Simulation summary

With N12, we obtain for triclinic Ni4Co2Fe6Mn3 (space group P-1) (remark: doubtful) a DOS near E_F (about ±0.4 eV) of 1.398 states/eV per atom, a degree of spin polarisation around E_F of -17.36 % and a maximum spin magnetic moment on a single atom of 1.449 μ_B. With HSE, we obtain for a vanadium dopant on a Mo site (next to 2 Mo and 6 Ta) in tetragonal Mo5Ta3 (space group P4/mmm) (on 1 of 20 sublattice sites) a DOS near E_F (about ±0.4 eV) of 0.512 states/eV per atom. Calculations on rhombohedral Nb6C3N (space group R3) with MS-PBEl yield a DOS near E_F (about ±0.4 eV) of 0.431 states/eV per atom. With HISS, we obtain for monoclinic Zr2YCa3N6 (space group C2/m) a DOS near E_F (about ±0.4 eV) of 0.463 states/eV per atom.